hydrogen interstitial defect in amorphous In-Ga-Zn oxide of metal composition In:Ga:Zn = 5:1:3, sample-averaged value by HSE06 (relaxed in HSE06) + transition-state theory with r2SCAN prefactors (remark: a learned potential made the glass; the activation energy is too high, to judge by measurements) → log10 of the defect's diffusivity in cm²/s (at 100 °C, Fermi level at the conduction band minimum, with trapping at charge -1) -19.7, log10 of the defect's diffusivity in cm²/s (at 200 °C, Fermi level at the conduction band minimum, with trapping at charge -1) -15.8, log10 of the defect's diffusivity in cm²/s (at 300 °C, Fermi level at the conduction band minimum, with trapping at charge -1) -13.2, log10 of the defect's diffusivity in cm²/s (at 400 °C, Fermi level at the conduction band minimum, with trapping at charge -1) -11.4
gaseous AlOF⁺, doublet, cation of: fluorooxoaluminium by ωB97X-D3(BJ) → Hirshfeld charge on the Al atom 1.31 e, Hirshfeld charge on the O atom -0.12 e, Hirshfeld charge on the F atom -0.19 e, Hirshfeld spin population on the Al atom 0.07, Hirshfeld spin population on the O atom 0.93, Hirshfeld spin population on the F atom 0.00
C [#227], Hf on a lattice site, M<sub>tot</sub> = 1 μ_B at q = +1, M<sub>tot</sub> = 0 μ_B at q = 0 by HSE (remark: from an extrapolated curve; such barriers missed their lab check, and real ones can be far lower) → classical capture barrier from the configuration-coordinate curves (hole capture at charge 0) 0.06 eV
wet-etch step in which H<sub>3</sub>PO<sub>4</sub> in water breaks the Si-O bond of the SiO<sub>2</sub> cluster model Si(OSiH<sub>3</sub>)F<sub>2</sub>-OSiH<sub>3</sub>, with 3 extra explicit water molecules and 1 M etchant, via an associative route by LC-ωPBE-D3(BJ)/SMD//B3LYP-D4 (remark: this method missed its lab check) → Gibbs energy of the reactant complex relative to the separated reactants (25 °C) 27.0 kJ/mol, Gibbs energy of the first intermediate relative to the separated reactants (adduct, 25 °C) 39.8 kJ/mol, Gibbs energy of the second intermediate relative to the separated reactants (adduct, 25 °C) 54.1 kJ/mol, Gibbs energy of the third transition state relative to the separated reactants (Si-O breaks, 25 °C) 61.6 kJ/mol, Gibbs energy of the product complex relative to the separated reactants (25 °C) 42.3 kJ/mol
a-InGaZnO (In:Ga:Zn = 1:2:1), O atom (bonded to 2 Ga and 2 Zn at 1.88 to 2.03 Å), pristine structure from quench run 1 by r²SCAN (remark: such values missed their lab check; a learned potential made the glass; the sign means little, as η is near 1) → quadrupole coupling C_Q of ¹⁷O -1.97 MHz, field-gradient asymmetry η 0.96
gaseous ReO2F3⁺, doublet, cation of: trifluorodioxorhenium by ωB97X-D3(BJ) → zero-point energy 0.373 eV, lowest harmonic wavenumber 141 cm-1, highest harmonic wavenumber 1178 cm-1
Al(CH<sub>3</sub>)BrCl adsorbed on Al-terminated γ-TiAl(110) by r2SCAN+rVV10//rev-vdW-DF2 (remark: the same calculation in rev-vdW-DF2 missed its lab check on binding energies; the slab's lower magnetic state isn't used) → harmonic free energy of adsorption at 10 Pa (200 °C) -0.55 eV, harmonic free energy of adsorption at 10 Pa (300 °C) -0.28 eV, harmonic free energy of adsorption at 10 Pa (400 °C) -0.02 eV
the reaction W(CH2)* → W* + CH2* on W(110) by r2SCAN+rVV10//rev-vdW-DF2 (remark: this method puts whole depositions too far uphill) → reaction energy (each species adsorbed separately) -0.41 eV